Mn₂InCr₃Se₈ in R-3m by r2SCAN => highest magnetic moment on any atom 4.25 Bohr magnetons, μ_0M_s 0.70 T, energy of the lowest non-ferromagnetic order relative to the ferromagnetic state 3 meV per magnetic atom
Co₃Sn₂ in Pnma by r2SCAN => highest magnetic moment on any atom 1.63 Bohr magnetons, μ_0M_s 0.64 T, magnitude of the spin polarization at the Fermi level 52 %, energy of the lowest non-ferromagnetic order relative to the ferromagnetic state 4 meV per magnetic atom